orthorhombic Au<sub>3</sub>CuGa<sub>2</sub> (Pmmn, No. 59) by r2SCAN => theoretical bandgap energy 0.0 eV
trigonal GaIO<sub>6</sub>Pb (P312, No. 149) by PBEsol => incompressibility 102 GPa
monoclinic ordered PbHf<sub>0.75</sub>Ti<sub>0.25</sub>O<sub>3</sub> (Pm, No. 6) by HSE06 => formation energy from the elements -2.5 eV per atom
tetragonal La<sub>2</sub>MgP<sub>2</sub>(100) surface (P4/mbm, No. 127), t<sub>film</sub> = 11.5 Å by r2SCAN => E<sub>surf</sub> 1.5 J m⁻²